Computed values

1. monoclinic ordered SnS₁.₅Se₀.₅ (No. 8), two-dimensional structure, 2-layer: r²SCAN (remark: doubtful) VBM depth below vacuum 6.44 eV
2. orthorhombic HfSiO₄ (hafnium orthosilicate) (No. 31), (100) surface, 4.5 Å thick: PBEsol VBM depth below vacuum 6.46 eV